Computed values

Compound & Symmetry & System & Theory & Volume [Å³ per atom] \\
\hline
Sc$_{3}$YN$_{2}$ & P6$_{3}$/mmc & +1.2% biaxial strain in the (0001) plane & DFT (PBEsol) & 17 \\
Mg$_{2}$Co$_{2}$Si$_{3}$ & C2/m & - & r2SCAN meta-GGA & 14 \\
Pb$_{5}$SnSe$_{6}$ & P-3m1 & +2% uniaxial strain along [0001] & DFT (PBEsol) & 28 \\
V$_{10}$Ru & C2/m & -1% biaxial strain in the (001) plane & PET-OMat-S (machine-learned potential) & 13 \\
Pb$_{3}$CdSe$_{2}$Te$_{2}$ & R-3m & - & PET-MAD-S 1.6 (machine-learned potential) & 30 \\
Ga$_{6}$AlP$_{6}$Sb & R3m & - & DFT (PBEsol) & 21 \\
PbGe$_{9}$ & I-4m2 & +1% biaxial strain in the (100) plane & MACE-MPA-0 (machine-learned potential) & 25 \\
RuPd$_{3}$Ir$_{2}$Si$_{3}$ & Imm2 & - & PET-OMat-S (machine-learned potential) & 14 \\